{"formula": "LiMnVO5 (lithium manganese vanadium oxide)", "sg": "Pmn21", "xc": "PBE+U", "calculated gap between filled and empty bands at the mesh's k-points, which can be wider than the band gap (0 if under 0.1 eV) [eV]": 0.76}
{"formula": "Na2NbOsO6 (sodium niobium osmium oxide)", "sg": "R-3", "xc": "MACE-MPA-0 (machine-learned potential)", "bulk modulus [GPa]": 136}
{"formula": "Sc2Ge3Te6", "sg": "R3m", "xc": "rev-vdW-DF2", "density of states within about 0.4 eV of the Fermi level [states/eV per atom]": 0.242}
{"formula": "In3P2As", "sg": "Imm2", "xc": "PET-MAD-S 1.6 (machine-learned potential)", "elastic Debye temperature [K]": 262.5}